compound & space group & system & theory & result & lab value \\
\hline
ZnAlSbTe & Pca21 & (010) surface & r2SCAN+rVV10 & surface energy σ 0.3 J m⁻² & - \\
cubic La$_{2}$Pt$_{2}$O$_{7}$ & #227 & ion: Cu, by: interstitial, directions: 1 & a search for hops corrected in HSE06 (with a learned potential, which alone relaxed some or all structures) & HSE06 migration barrier of interstitial Cu along the lowest-energy path 1.62 eV & - \\
cubic Y$_{3}$Al & #221 & - & GGA-PBEsol & shear modulus of elasticity 35 GPa; Young's modulus 87 GPa & - \\
Cd3Te2Br2 & P-4m2 & - & r2SCAN+rVV10 & ρ 5.36 g cm⁻³; formation energy with respect to competing phases 54 meV/atom; atomisation energy per atom 2.40 eV per atom & - \\
hexagonal YNiPt$_{2}$ & #194 & - & r²SCAN & ρ 12.32 g cm⁻³; formation energy with respect to competing phases 142 meV/atom; atomisation energy per atom 5.80 eV per atom; total density of states (TDOS) at E$_{F}$ 0.61 per eV per atom & - \\
orthorhombic KTlLa$_{4}$O$_{4}$Te$_{3}$ & #65 & - & GGA-PBEsol & atomic volume 24 Å³ per atom & - \\
Bi2Mg4O9 & P-3c1 & - & r²SCAN & E$_{f}$ -2.0 eV per atom & - \\
BaHf6N9 & P2/m & (211) surface & r²SCAN & surface energy σ 0.8 J m⁻² & - \\
triclinic barium divanadate (Ba$_{2}$V$_{2}$O$_{7}$) & #2 & - & HSE & static dielectric constant ε$_{0}$ 11 & static permittivity 7 (ceramic, microwave frequency) \\
rhombohedral La$_{3}$Y$_{2}$Hf$_{5}$N$_{10}$ & #160 & - & r²SCAN & elongation of the Wulff shape 1; flatness of the Wulff construction 1.02; fractional area of the dominant set of symmetry-equivalent faces on the Wulff polyhedron 94 %; area-weighted mean surface energy from the Wulff construction 1.28 J m⁻²; 5 nm particle formation energy -1.691 eV per atom; equilibrium morphology sphericity 0.83 & - \\
monoclinic LaY$_{7}$O$_{12}$ (21$\bar{1}$) surface & #15 & - & r²SCAN & surface energy σ 1.0 J m⁻² & - \\
orthorhombic MgScHfN$_{3}$ & #44 & V$_{\mathrm{N}}$[0], nitrogen chemical potential at its upper limit & r²SCAN & formation energy 3.5 eV & - \\